First-principles data

According to r²SCAN+rVV10, a (010) slab of FeCoB₂ (Amm2, orthorhombic) (d_slab = 5.7 Å) (remark: doubtful) has a WF of 4.5 eV.

When Ti2AlC0.5N0.5 (alloy, 211 MAX phase, P63/mmc) is measured, the density is 4.2 g/cm³. According to DFT-PBEsol, Ti₄Al₂CN (P-3m1, trigonal) has an a of 3.004 Å, a c lattice constant of 13.55 Å, a crystallographic density Dx of 4.256 g/cm³, a mean NN distance of 2.263 Å and a shortest nearest-neighbor distance of 2.069 Å.

According to DFT-PBE, hafnium germanate (HfGeO₄) (Cmmm, orthorhombic) has a reciprocal of the direction-averaged inverse hole effective mass of 1.772 mₑ, a Hill shear modulus of 108.8 GPa, a VRH Young's modulus of 277.4 GPa, a νH of 0.275 and an isotropic aggregate VP of 6.747 km s⁻¹.

At the DFT-PBEsol level, the point defect Br_Cl× (1-fold site) in Cs₂Ge₂Cl₃Br₃ (Cm, monoclinic) (supercell of 30 atoms) shows a calculated largest spacing between adjacent energy levels near the Fermi level of 0.697 eV and a calculated occupied-unoccupied gap of 0.697 eV.

According to PET-MAD-S 1.6 (machine-learned potential), the point defect Ga_Ge (site 1 of 6) in Ge₆Si (P-1, triclinic) (substituted fraction x = 1/24) has a substitution energy of -0.2 eV.

At the DFT (LDA) level, an isolated sheet of W₃Se₅S (remark: doubtful: it includes the strain energy of another functional's geometry) shows a heat of formation of -0.6 eV/atom.

According to HSE06@PBE, a neutral Te-on-Se antisite (next to 3 Bi and 3 Sb) in a sheet of Bi2Sb2Se3Te3 (20-atom cell) (remark: doubtful) has an ionization energy of 5.9 eV.

At the DFT-PBE level, the point defect Fe_Si× in La₂FeCoSi₂ (P-4m2, tetragonal) (pure-element reservoirs, 24-atom supercell) shows an energy of formation of 2.7 eV.

At the r²SCAN+rVV10 level, the (101) surface of RuNiSi4 (P4/mmm) (9.5 Å film) shows a surface energy σ of 1.5 J m⁻².

At the MACE-MPA-0 (machine-learned potential) level, the (010) surface of Ta2O5 (Pmmn) (13.0 Å film) shows a surface energy σ of 0.7 J m⁻².

At the DFT-PBEsol level, the (11-20) surface of TiP-type HfAs (P63/mmc) (7.5 Å film) shows a WF of 4.2 eV.

At the HSE06@PBE level, PbSn₂O₃ (P2₁/m, monoclinic) shows a calculated direct gap Eg,dir of 2.421 eV.